Computed values

r²SCAN gives monoclinic Fe3CoNi4 in #12 a net magnetic moment μ of 1.61 μB/atom.
PET-OMat-S (machine-learned potential) gives MoCoGaC in P63mc a V/N of 12.1 Å³ per atom.
GGA-PBEsol predicts that rhombohedral Na2LiCu3C6 in #155 has a 193 nm extinction coefficient of 0.548.
GGA-PBEsol predicts that orthorhombic Al4CO4 in #36 (ε_[100] = -1%, uniaxial) has a strong optical absorption onset E_onset at 10 μm⁻¹ of 5.080 eV, a R(589 nm) of 9.866 %, an optical constant n at 589 nm of 1.916, a 589 nm extinction coefficient of 0.000, an optical constant n at 193 nm of 2.370 and a 193 nm extinction coefficient of 0.801. As measured, unstrained Al4CO4 (orthorhombic) has a refractive index of 1.985 (at 589 nm, least principal value).
optB86b-vdW predicts that La2AgSi in Fm-3m has an electronic DOS in a window of about ±0.2 eV centered on the Fermi energy of 0.961 states/eV per atom, an average Fermi velocity of 2.509 10⁵ m/s, a Hill-averaged Poisson ratio of 0.344, a polycrystalline longitudinal sound velocity of 3.744 km/s, an aggregate shear-wave velocity VS of 1.827 km/s and a θD^el of 206.3 K.
r²SCAN predicts that monoclinic InGa3Al4As8 in #5 (under 4.5 GPa) has a hole effective mass (harmonic mean over directions) of 0.218 m₀.
DFT-LDA predicts that tetragonal CrPt5 in #123 has an electronic DOS in a window of about ±0.2 eV centered on the Fermi energy of 1.274 states/eV per atom and a largest single-site spin moment (m_max) of 0.001 μ_B.
MACE-MPA-0+D3(BJ) (machine-learned potential) gives tetragonal AgSc4AlSe8 in #111 a V/N of 27.3 Å³ per atom.
PET-OMat-S (machine-learned potential) predicts that Al2PSb in I-42d (-1.6% uniaxial strain along [100]) has a strain energy of 1.299 meV/atom and a uniaxial tensile stress (negative in compression) of -1.034 GPa.
HLE17 gives monoclinic AgAlSe2O8 in #12 (under 2 GPa) (remark: doubtful) a hole effective mass (harmonic mean over directions) of 5.459 m₀.
r²SCAN predicts that monoclinic K2NbCl2Br4 in #12 (under 1.5 GPa) has a V/N of 28.0 Å³ per atom.
rVV10 gives C4H6N2S2Sn in Pmmn (at 3 GPa) an effective mass of electrons of 0.90 m₀.